Relaxed structures from a DFT study of the reaction GaH(g) → GaH* (adsorption of a growth species) on H-covered InN(0001)

They can include metastable forms and reference structures, such as a clean host or a free molecule. Learned potentials proposed many of the starting structures, and made any amorphous part.

A slab (B3F9GaH19In48N48), relaxed in r2SCAN+rVV10 with the first 45 atoms held:
128
Lattice="12.2549 0 0 -6.1275 10.6131 0 0 0 27.5" pbc="T T F"
F 3.507 1.156 6
F 9.5 2.459 6
F -0.753 3.46 6
F -2.62 4.693 6
F 3.373 5.997 6
F 5.375 6.998 6
F 3.507 8.231 6
F -2.754 9.535 6
F -0.753 10.536 6
B 4.085 0 6.457
B -2.042 3.538 6.457
B 4.085 7.075 6.457
H 10.213 0 6.987
H 1.021 1.769 6.987
H 7.149 1.769 6.987
H 4.085 3.538 6.987
H 1.021 5.307 6.987
H 7.149 5.307 6.987
H -2.043 7.075 6.987
H -5.106 8.844 6.987
H 1.021 8.844 6.987
N 4.085 0 7.997
N 10.213 0 7.997
N 1.021 1.769 7.997
N 7.149 1.769 7.997
N -2.042 3.538 7.997
N 4.085 3.538 7.997
N 1.021 5.307 7.997
N 7.149 5.307 7.997
N -2.043 7.075 7.997
N 4.085 7.075 7.997
N -5.106 8.844 7.997
N 1.021 8.844 7.997
In 2.042 0 8.685
In 8.17 0 8.685
In -1.021 1.769 8.685
In 5.106 1.769 8.685
In 2.042 3.538 8.685
In 8.17 3.538 8.685
In -1.021 5.307 8.685
In 5.106 5.307 8.685
In -4.085 7.075 8.685
In 2.042 7.075 8.685
In -1.021 8.844 8.685
In 5.106 8.844 8.685
N 2.036 -0.001 10.85
N -1.017 1.763 10.849
N 2.04 3.538 10.831
N -1.017 5.312 10.849
N -4.083 7.078 10.831
N 2.036 7.076 10.849
N -1.018 8.839 10.85
N 5.108 8.85 10.849
N 2.044 10.611 10.831
N 5.107 1.771 10.86
N 8.168 3.537 10.86
N 5.107 5.305 10.86
In 10.211 0.001 11.545
In 1.023 1.77 11.544
In 7.153 1.76 11.544
In -2.031 3.537 11.544
In 4.075 3.538 11.544
In 1.023 5.306 11.545
In 7.154 5.315 11.543
In -2.043 7.074 11.544
In 4.079 7.085 11.544
In 1.022 8.846 11.544
In 7.148 8.843 11.544
In -2.048 10.604 11.545
N 10.206 0.001 13.705
N 7.161 1.747 13.721
N 1.025 1.777 13.704
N -2.02 3.538 13.745
N 4.06 3.538 13.721
N 1.026 5.301 13.705
N 7.161 5.328 13.719
N -2.049 7.075 13.703
N 4.074 7.095 13.745
N -5.103 8.839 13.703
N 1.026 8.851 13.704
N -2.053 10.595 13.747
In 5.108 1.772 14.334
In 8.168 3.538 14.332
In 5.108 5.305 14.332
In 2.003 0.002 14.397
In -1.002 1.736 14.4
In 2.014 3.539 14.435
In -1.003 5.34 14.398
In -4.07 7.101 14.432
In 2.005 7.075 14.4
In -1 8.811 14.397
In 5.125 8.877 14.398
In 2.058 10.588 14.435
N -0.988 1.727 16.585
N 5.103 1.763 16.564
N 2.016 3.538 16.606
N 8.175 3.538 16.559
N -0.991 5.345 16.582
N 5.104 5.31 16.56
N -4.072 7.098 16.602
N 1.99 7.083 16.586
N -1.001 8.794 16.583
N 5.123 8.89 16.582
N -4.139 10.606 16.583
N 2.055 10.59 16.606
In -1.989 3.536 16.945
In 4.057 7.121 16.947
In -2.071 10.564 16.935
In 7.163 1.747 17.139
In 4.059 3.539 17.14
In 7.162 5.33 17.136
In 10.213 0.006 17.432
In 1.028 1.765 17.433
In 1.026 5.31 17.432
In -2.043 7.066 17.43
In 1.014 8.848 17.433
In 7.14 8.838 17.43
H 6.873 2.27 19.092
H 4.663 3.546 19.096
H 6.873 4.823 19.087
H 10.205 0.029 19.171
H 1.065 1.763 19.171
H 1.045 5.314 19.171
H -2.056 7.048 19.168
H 7.13 8.815 19.168
H 0.994 8.879 19.171
Ga 6.139 3.548 19.828
H 6.15 3.556 21.365

A slab (B3F9GaH19In48N48), relaxed in r2SCAN+rVV10 with the first 45 atoms held:
128
Lattice="12.2549 0 0 -6.1275 10.6131 0 0 0 27.5" pbc="T T F"
F 3.507 1.156 6
F 9.5 2.459 6
F -0.753 3.46 6
F -2.62 4.693 6
F 3.373 5.997 6
F 5.375 6.998 6
F 3.507 8.231 6
F -2.754 9.535 6
F -0.753 10.536 6
B 4.085 0 6.457
B -2.042 3.538 6.457
B 4.085 7.075 6.457
H 10.213 0 6.987
H 1.021 1.769 6.987
H 7.149 1.769 6.987
H 4.085 3.538 6.987
H 1.021 5.307 6.987
H 7.149 5.307 6.987
H -2.043 7.075 6.987
H -5.106 8.844 6.987
H 1.021 8.844 6.987
N 4.085 0 7.997
N 10.213 0 7.997
N 1.021 1.769 7.997
N 7.149 1.769 7.997
N -2.042 3.538 7.997
N 4.085 3.538 7.997
N 1.021 5.307 7.997
N 7.149 5.307 7.997
N -2.043 7.075 7.997
N 4.085 7.075 7.997
N -5.106 8.844 7.997
N 1.021 8.844 7.997
In 2.042 0 8.685
In 8.17 0 8.685
In -1.021 1.769 8.685
In 5.106 1.769 8.685
In 2.042 3.538 8.685
In 8.17 3.538 8.685
In -1.021 5.307 8.685
In 5.106 5.307 8.685
In -4.085 7.075 8.685
In 2.042 7.075 8.685
In -1.021 8.844 8.685
In 5.106 8.844 8.685
N 8.17 0 10.843
N 2.042 3.538 10.828
N -4.085 7.075 10.828
N 2.037 0 10.851
N -1.014 1.77 10.853
N 5.101 1.775 10.853
N 8.167 3.544 10.853
N -1.019 5.311 10.852
N 5.109 5.302 10.851
N 2.04 7.068 10.853
N -1.026 8.839 10.853
N 5.113 8.843 10.853
In 4.08 0 11.549
In 10.225 0 11.533
In 1.03 1.773 11.547
In 7.142 1.779 11.533
In -2.04 3.541 11.549
In 4.077 3.543 11.547
In 1.021 5.297 11.547
In 7.148 5.316 11.547
In -2.051 7.071 11.547
In 4.087 7.072 11.55
In -5.098 8.84 11.548
In 1.016 8.834 11.533
N 10.232 0 13.707
N 1.039 1.784 13.707
N 7.138 1.785 13.707
N 4.064 3.546 13.707
N 1.026 5.285 13.706
N 7.153 5.329 13.707
N -2.064 7.069 13.706
N -5.089 8.83 13.707
N 1.012 8.828 13.707
N 4.074 0.001 13.754
N -2.037 3.546 13.755
N 4.091 7.067 13.755
In 8.17 0 14.297
In 2.001 0 14.404
In -0.988 1.763 14.374
In 5.093 1.8 14.375
In 8.149 3.563 14.373
In -1 5.343 14.401
In 5.127 5.271 14.403
In 2.023 7.05 14.374
In -1.034 8.815 14.374
In 5.139 8.849 14.376
In 2.043 3.538 14.47
In -4.085 7.076 14.47
N 8.17 0 16.465
N 1.993 -0.001 16.588
N -0.985 1.756 16.594
N 5.096 1.804 16.594
N 2.041 3.536 16.609
N 8.141 3.561 16.593
N -0.999 5.346 16.585
N 5.131 5.264 16.588
N 2.014 7.051 16.594
N 8.169 7.073 16.61
N -1.029 8.808 16.593
N 5.141 8.854 16.596
In -2.031 3.557 16.944
In 4.061 -0.001 16.952
In 4.096 7.054 16.952
In 10.201 -0.001 17.122
In 7.152 1.759 17.12
In 1.027 8.855 17.121
In 1.055 1.785 17.437
In 4.052 3.558 17.437
In 1.018 5.268 17.436
In 7.146 5.342 17.437
In -2.074 7.054 17.435
In -5.072 8.826 17.438
H 9.644 0.005 19.094
H 7.429 1.283 19.089
H 1.303 9.339 19.092
H 0.984 1.744 19.174
H 4.129 3.521 19.174
H 7.151 5.249 19.174
H 1.01 5.36 19.172
H -1.99 7.094 19.172
H 7.112 8.875 19.174
Ga 8.166 0.005 19.828
H 8.161 0.006 21.367

A slab (B3F9GaH19In48N48), relaxed in r2SCAN+rVV10 with the first 45 atoms held:
128
Lattice="12.2549 0 0 -6.1275 10.6131 0 0 0 27.5" pbc="T T F"
F 3.507 1.156 6
F 9.5 2.459 6
F -0.753 3.46 6
F -2.62 4.693 6
F 3.373 5.997 6
F 5.375 6.998 6
F 3.507 8.231 6
F -2.754 9.535 6
F -0.753 10.536 6
B 4.085 0 6.457
B -2.042 3.538 6.457
B 4.085 7.075 6.457
H 10.213 0 6.987
H 1.021 1.769 6.987
H 7.149 1.769 6.987
H 4.085 3.538 6.987
H 1.021 5.307 6.987
H 7.149 5.307 6.987
H -2.043 7.075 6.987
H -5.106 8.844 6.987
H 1.021 8.844 6.987
N 4.085 0 7.997
N 10.213 0 7.997
N 1.021 1.769 7.997
N 7.149 1.769 7.997
N -2.042 3.538 7.997
N 4.085 3.538 7.997
N 1.021 5.307 7.997
N 7.149 5.307 7.997
N -2.043 7.075 7.997
N 4.085 7.075 7.997
N -5.106 8.844 7.997
N 1.021 8.844 7.997
In 2.042 0 8.685
In 8.17 0 8.685
In -1.021 1.769 8.685
In 5.106 1.769 8.685
In 2.042 3.538 8.685
In 8.17 3.538 8.685
In -1.021 5.307 8.685
In 5.106 5.307 8.685
In -4.085 7.075 8.685
In 2.042 7.075 8.685
In -1.021 8.844 8.685
In 5.106 8.844 8.685
N -1.01 1.756 10.833
N 5.099 1.771 10.848
N 2.037 3.538 10.832
N 8.162 3.537 10.845
N -1.011 5.32 10.833
N 5.1 5.305 10.848
N -4.078 7.081 10.826
N 2.049 10.608 10.826
N 2.037 0.004 10.851
N 2.038 7.071 10.851
N -1.021 8.84 10.852
N 5.106 8.848 10.852
In 7.145 1.758 11.532
In -2.024 3.538 11.509
In 4.076 3.538 11.549
In 7.146 5.318 11.532
In -5.105 8.845 11.546
In 1.023 8.844 11.546
In 10.216 0.009 11.559
In 1.017 1.773 11.566
In 1.017 5.303 11.566
In -2.039 7.067 11.559
In 4.081 7.079 11.562
In -2.046 10.61 11.562
N 10.214 0.023 13.708
N 7.15 1.742 13.678
N 1.01 1.785 13.714
N -2.008 3.538 13.652
N 4.072 3.538 13.704
N 1.01 5.29 13.715
N 7.15 5.334 13.678
N -2.041 7.053 13.708
N -5.1 8.84 13.696
N 1.028 8.849 13.696
N 4.08 7.08 13.755
N -2.047 10.609 13.756
In 8.196 3.538 14.28
In 1.996 0.01 14.402
In 5.124 1.796 14.383
In 5.124 5.28 14.383
In -4.074 7.085 14.434
In 1.996 7.065 14.402
In -1.004 8.802 14.394
In 5.123 8.887 14.394
In 2.053 10.603 14.434
In -1.029 1.792 14.462
In 2.036 3.538 14.467
In -1.029 5.284 14.462
N 8.18 3.538 16.376
N -1.021 1.789 16.6
N 5.119 1.794 16.586
N 2.056 3.538 16.593
N -1.022 5.286 16.601
N 5.12 5.281 16.586
N -4.077 7.082 16.579
N 2 7.081 16.576
N -1 8.8 16.567
N 5.128 8.888 16.567
N -4.128 10.608 16.576
N 2.051 10.607 16.579
In 4.078 7.096 16.894
In -2.05 10.593 16.894
In 7.203 1.807 17.162
In 7.203 5.268 17.163
In 10.217 0.035 17.407
In 1.009 1.793 17.41
In 4.05 3.538 17.428
In 10.179 3.537 17.385
In 1.009 5.283 17.409
In -2.038 7.041 17.407
In 7.156 8.824 17.413
In 1.028 8.865 17.412
H 7.511 2.261 18.992
H 7.513 4.813 18.991
H 1.076 1.734 19.141
H 1.079 5.343 19.141
H -2.083 7.104 19.14
H 7.12 8.792 19.144
H 0.992 8.897 19.144
H 4.045 10.586 19.14
H 4.216 3.538 19.153
Ga 8.646 3.536 19.521
H 8.439 3.535 21.055

A slab (B3F9GaH19In48N48), relaxed in r2SCAN+rVV10 with the first 45 atoms held:
128
Lattice="12.2549 0 0 -6.1275 10.6131 0 0 0 27.5" pbc="T T F"
F 3.507 1.156 6
F 9.5 2.459 6
F -0.753 3.46 6
F -2.62 4.693 6
F 3.373 5.997 6
F 5.375 6.998 6
F 3.507 8.231 6
F -2.754 9.535 6
F -0.753 10.536 6
B 4.085 0 6.457
B -2.042 3.538 6.457
B 4.085 7.075 6.457
H 10.213 0 6.987
H 1.021 1.769 6.987
H 7.149 1.769 6.987
H 4.085 3.538 6.987
H 1.021 5.307 6.987
H 7.149 5.307 6.987
H -2.043 7.075 6.987
H -5.106 8.844 6.987
H 1.021 8.844 6.987
N 4.085 0 7.997
N 10.213 0 7.997
N 1.021 1.769 7.997
N 7.149 1.769 7.997
N -2.042 3.538 7.997
N 4.085 3.538 7.997
N 1.021 5.307 7.997
N 7.149 5.307 7.997
N -2.043 7.075 7.997
N 4.085 7.075 7.997
N -5.106 8.844 7.997
N 1.021 8.844 7.997
In 2.042 0 8.685
In 8.17 0 8.685
In -1.021 1.769 8.685
In 5.106 1.769 8.685
In 2.042 3.538 8.685
In 8.17 3.538 8.685
In -1.021 5.307 8.685
In 5.106 5.307 8.685
In -4.085 7.075 8.685
In 2.042 7.075 8.685
In -1.021 8.844 8.685
In 5.106 8.844 8.685
N 5.111 1.764 10.848
N 2.034 3.541 10.826
N 8.172 3.531 10.848
N 5.11 5.3 10.845
N -4.084 7.084 10.826
N 2.026 7.078 10.833
N 5.112 8.861 10.833
N 2.045 10.608 10.831
N 11.232 1.762 10.851
N -1.018 5.309 10.852
N -1.015 8.842 10.851
N -4.088 10.611 10.852
In 1.02 1.77 11.546
In 7.153 1.761 11.549
In 4.077 3.529 11.532
In 7.16 5.309 11.533
In -2.043 7.078 11.546
In 4.076 7.092 11.509
In -2.038 3.536 11.562
In 1.026 5.314 11.559
In 1.027 8.843 11.566
In 7.139 8.844 11.559
In -2.043 10.608 11.562
In 4.084 10.608 11.566
N 1.022 1.777 13.696
N 7.156 1.757 13.704
N 4.061 3.526 13.678
N 1.041 5.319 13.708
N 7.172 5.322 13.678
N -2.05 7.079 13.696
N 4.068 7.105 13.652
N 1.041 8.843 13.714
N 7.128 8.834 13.708
N 4.077 10.596 13.715
N -2.036 3.536 13.755
N -2.044 10.607 13.756
In 5.093 5.329 14.28
In 11.248 1.724 14.402
In 5.121 1.797 14.383
In 2.029 3.542 14.434
In 8.138 3.539 14.383
In -0.993 5.343 14.395
In -4.082 7.09 14.434
In -0.989 8.809 14.402
In -4.13 10.607 14.395
In 2.066 7.08 14.462
In 5.09 8.827 14.463
In 2.046 10.608 14.467
N 5.1 5.316 16.377
N 8.163 0.012 16.593
N -0.995 1.735 16.575
N 5.122 1.793 16.586
N 2.033 3.542 16.579
N 8.141 3.536 16.587
N -0.994 5.347 16.567
N -4.084 7.086 16.579
N 2.06 7.085 16.601
N -1.004 8.804 16.576
N 5.089 8.834 16.602
N -4.134 10.61 16.567
In -2.021 3.542 16.895
In -2.056 10.596 16.894
In 4.091 3.604 17.163
In 7.088 5.334 17.162
In 7.166 1.739 17.429
In 1.035 1.785 17.413
In 1.049 5.328 17.408
In 4.102 7.046 17.386
In -2.063 7.072 17.413
In 1.049 8.846 17.41
In 7.116 8.831 17.408
In 4.07 10.591 17.41
H 4.33 4.095 18.992
H 6.541 5.373 18.993
H 10.212 0.077 19.14
H 1.082 1.77 19.145
H 1.017 5.257 19.141
H -2.075 7.025 19.145
H -5.059 8.825 19.141
H 0.962 8.876 19.141
H 7.084 1.883 19.154
Ga 4.871 5.715 19.52
H 4.97 5.536 21.055
